[r²SCAN] Co2Ni4Si3 (cobalt nickel silicide) (Amm2): bulk modulus = 221 GPa
[r²SCAN] Cs3HSe2O8 (C2/m): bulk modulus = 22 GPa
[r2SCAN+rVV10] Ag2HgGeTe4 (I-42m): bulk modulus = 46 GPa
[r2SCAN+U] ZnNiFe4O8 (zinc nickel iron oxide) (F-43m): bulk modulus = 184 GPa
[r²SCAN] intermetallic Y3Fe7Os2 (R-3m): bulk modulus = 109 GPa
[r²SCAN] Na3Li2Fe3Zr4O15 (P-62m): bulk modulus = 103 GPa
[r2SCAN+rVV10] Ca2CrSiO7·3H2O (R3): bulk modulus = 69 GPa
[r²SCAN] Ti8MnB18 (titanium manganese boride) (R-3m): bulk modulus = 249 GPa